DFT results

Crystal & Space group & System & Theory & Result \\
\hline
VIrGa & P-62m & - & r²SCAN & volume 14.0 Å3/atom \\
zinc metasilicate ilmenite & - & Au$_\text{Zn}$ center, 1-in-8 replacement & mBJ & net spin magnetic moment per cell 1 μB; maximum local spin moment 0.572 μB \\
orthorhombic silicon diarsenide & - & isolated sheet, thickness 1 layer & HSE06+D3 & CBM depth below vacuum 3.64 eV \\
La-Ru-Pt compound La$_{7}$RuPt$_{4}$ & Cm, monoclinic & neutral V$_\text{La}$ center (site 1 of 7), 36 atoms per supercell & r²SCAN+D3(BJ) & DOS near E$_{F}$ (about ±0.4 eV) 0.736 states/eV per atom \\